DFT results

TiTcPtAl [F-43m]
functional: MS2
formation energy: -0.93 eV per atom